Q: What does r²SCAN give for a (010)-oriented surface of orthorhombic Ti3TaC4 in Cmmm, no. 65 (outermost layer TiTaC2, subsurface Ti2C2)?
A: The work function is 3.85 eV.

Q: What does r2SCAN with HSE06 band edges give for P_Sn in chalcopyrite ZnSnP2 in I-42d, no. 122 (at the chemical potential limit most favorable to the defect)?
A: The formation energy with Fermi level at valence band top (charge +1) is 0.32 eV, the formation energy with Fermi level at valence band top (charge 0) is 1.58 eV and the formation energy with Fermi level at valence band top (charge -1) is 3.12 eV.